Computed values

Calculations on LiCuO (space group I4/mmm) with HSE yield a birefringence at 193 nm from the HSE06 band structure of 0.331 and a 193 nm refractive index calculated with the HSE06 hybrid functional of 1.46.
Calculations on NiSbO4 (space group Cmmm) with r²SCAN yield a V/N of 10 A^3/atom.
With r²SCAN+rVV10, we obtain for a Magnéli phase V₆O₁₁(001) slab an electron work function of 4.8 eV.
With HSE, we obtain for MnIrO₄ (space group I4₁md) a computed Eg (direct) of 1.54 eV.